First-principles data

## Th2Ge2Te in I4/mmm, No. 139
r2SCAN+rVV10 results
calculated band-gap energy: 0.0 eV

## MgSr2TeO6 in C2/m, No. 12
r²SCAN results
calculated band-gap energy: 3.5 eV

## BaTeI in Immm, No. 71
rev-vdW-DF2 results
calculated band-gap energy: 1.0 eV

## RhScRa3O6 in C2/m, No. 12
r²SCAN results
calculated band-gap energy: 0.8 eV

## RhSn in Pm-3m
r2SCAN+rVV10 results
calculated band-gap energy: 0.0 eV

## VNbO5 in Pnma, No. 62
HSE results
calculated band-gap energy: 3.3 eV

## PtDyGe2 in Immm, No. 71
r²SCAN results
remark: 4f levels left out
calculated band-gap energy: 0.0 eV

## Cd2HgCl6 in P-1, No. 2
r2SCAN+D4 results
calculated band-gap energy: 3.2 eV